DFT results

Q: What does DFT (PBEsol) give for ordered In₀.₂₅Ga₀.₂₅Al₀.₅Sb in P1, no. 1 (ordered, space group Cm, 54% unlike pairs)?
A: The energy relative to the Cm ordering with 46% unlike pairs is 1.702 meV atom⁻¹.

Task: estimate the DFT (PBE) result for ordered Cd₀.₂₅Hg₀.₂₅Zn₀.₅S in P1, no. 1 (ordered, space group P1, 58% unlike pairs) (remark: doubtful: it includes the strain energy of another functional's geometry).
Answer: energy relative to the Cm ordering with 46% unlike pairs -14.30 meV atom⁻¹

Task: estimate the GFN1-xTB (tight binding) result for ordered AlP₀.₃₇₅As₀.₆₂₅ in Cm, no. 8 (ordered, space group Cm, 50% unlike pairs).
Answer: energy relative to the Cm ordering with 46% unlike pairs -1.002 meV atom⁻¹